First-principles data

We ran r²SCAN-D4//ωB97X-D3(BJ) on the gas-phase dissociative ionization e⁻ + RhOF2 → RhF2⁺ + O + 2 e⁻ (remark: not checked against measurements) and found that its thermochemical threshold at 0 K is 14.29 eV.
When the gas-phase dissociative electron attachment e⁻ + SiMe4 → SiMe3⁻ + CH3 is calculated with r²SCAN-D4//ωB97X-D3(BJ) (remark: not checked against measurements), the thermochemical threshold at 0 K is 2.94 eV.
We ran ωB97M-V//ωB97X-D3(BJ) on the gas-phase ion-pair formation e⁻ + SiMeBr2 → SiBr2⁻ + CH3⁺ + e⁻ (remark: not checked against measurements) and found that its thermochemical threshold at 0 K is 10.33 eV.
When the formation of the RhF⁺/OH⁻ ion pair in electron collisions with free RhF(OH) molecules is calculated with CCSD(T)//ωB97X-D3(BJ) (remark: not checked against measurements), the thermochemical threshold at 0 K is 10.83 eV.